According to BEEF-vdW, on RPBE's structures, the (0001) surface of Pt2Ag3 in R-3m has an adsorption energy ΔE_ads of CO calculated with the BEEF-vdW functional of -0.04 eV.
According to hybrid DFT (HSE06), Ba₂Nb₂O₇ in Cmcm has a formation energy of -3.0 eV per atom.
At the the study of a defect (r2SCAN+rVV10, against HSE06's band edges) level, interstitial H in MgZnSn₂As₄ in I-4 shows an energy of formation of the defect with the Fermi energy at the gap centre, in the growth limit that favours it of 1.43 eV.
According to derived from HSE06, and from the study of a defect (r2SCAN, against HSE06's band edges, with one trapped carrier's self-interaction removed), a K-for-Ba substitution in Ruddlesden-Popper Ba₂ZrO₄ in I4/mmm has a depth of the dopant acceptor level from the nearest band edge of 0.77 eV.
According to r2SCAN+rVV10, the (10-1) surface of BaGa2As2 in P21/c has a specific surface energy of 0.6 J/m².
According to DFT (r2SCAN), Rb₂SiSb₂ in Ibam has a mean atomic volume of 40 Å³/atom.
According to hybrid DFT (HSE06), Sr₅La₆Nb₄O₂₄ in C2/c has a mean atomic volume of 14 Å³/atom.
According to DFT (r2SCAN), CrMnB₂ in Amm2 has a maximum magnetic moment on an individual atom of 2.35 μB, a magnetization of 0.00 T, an abs(P(E_F)) of 0.00 % and a FM stabilisation energy against the most favourable competing order of -28 meV per magnetic atom.
According to PET-MAD, Mg3Pt3Zn2 in Immm (temperature: 1600) has a spread in axial thermal expansivity (largest minus smallest) from 300 to 1600 K, by molecular dynamics with a foundation-model potential of 41.7 10⁻⁶/K.
At the DFT (r2SCAN) level, interstitial Al in pyrochlore Y₂Ru₂O₇ shows an insertion voltage for a single Al atom of 0.54 V, a partial atomic volume of a single added Al atom of 9.8 Å3 and an Al-induced change in net cell magnetic moment (one atom added) of 1 μB.
At the DFT (r2SCAN) level, the (110) surface plane of jeppeite (K₂Ti₆O₁₃) in C2/m shows a r2SCAN-calculated energy of nondissociative adsorption of H₂ of -0.11 eV.
According to r2SCAN+rVV10, NaScTe₂ in R-3m has a formation energy of -1.4 eV per atom.
At the DFT (r2SCAN) level, CuTaO₃ in C2/m shows a D_calc of 7.07 g/cm³, a decomposition energy (negative if stable) of 42 meV atom⁻¹ and an E_coh per atom of 6.35 eV per atom.
At the DFT (r2SCAN) level, Ni₃Si₄ in C2/m shows a surface energy weighted by Wulff facet area fractions of 1.65 J/m², a largest {hkl} Wulff area fraction of 17 %, a flatness of the Wulff polyhedron of 1, an elongation of the equilibrium morphology of 1.05, a sphericity of the equilibrium crystal shape of 0.96 and a 5 nm particle formation energy of -0.201 eV per atom.
According to r2SCAN+rVV10, Mg₃SeS₂ (010) in Cc has a specific surface energy of 0.7 J/m².
According to r2SCAN+rVV10, Sr₂ZnGa₇ in P-4m2 has a bulk modulus of 61 GPa.
According to r2SCAN+rVV10, MgHg₂Cd₂Se₅ in I-4m2 has a magnetic moment per atom of 0.0 Bohr magnetons per atom.
At the DFT (r2SCAN) level, orthorhombic CrVO₄ shows a formation energy of -2.5 eV per atom.
According to DFT (r2SCAN), Pt5Si2 in C2/c has a D_calc of 16.19 g/cm³, a decomposition energy (negative if stable) of 143 meV atom⁻¹, an E_coh per atom of 5.94 eV per atom and a D(E_F) of 0.33 per eV per atom.
According to DFT (PBEsol), the (112) surface of Ni5GeP in P4/mmm (no spin) has a specific surface energy of 1.8 J/m².
According to hybrid DFT (HSE06), cotunnite-type SnCl2 in Pnma has a theoretical E_gap of 3.9 eV. In the lab, it shows a band gap of 3.9 eV.
According to DFT (r2SCAN), spinel ZnCr₂S₄ in Fd-3m has a D_calc of 3.95 g/cm³, a decomposition energy (negative if stable) of -46 meV atom⁻¹ and an E_coh per atom of 3.97 eV per atom. In the lab, ZnCr2S4 (Fd-3m) shows a density of 4.045 g/cm³ (kalininite, spinel, natural mineral with minor Cu, V and Sb, calculated from X-ray cell).
According to r2SCAN, quasi-harmonic to first order, YNiSi3 in Cmmm has a mean linear thermal expansion coefficient at 300 K from r2SCAN of 9.3 10⁻⁶/K, an average linear thermal expansion coefficient from 300 to 1000 K calculated with r2SCAN of 10.2 10⁻⁶/K, an average Grüneisen parameter at 300 K (r2SCAN) of 1.53 and a constant-volume thermal pressure coefficient at 300 K from the r2SCAN functional of 3.43 MPa/K.
At the the study of a molecule's splitting in DFT (r2SCAN, on a path from the gas that only a learned potential relaxed) level, the (10-10) surface of Sc6Mg2O in P-3m1 (remark: on (10−10)) shows a kinetic barrier to dissociative adsorption of H₂ gas with the r2SCAN meta-GGA of 0 eV.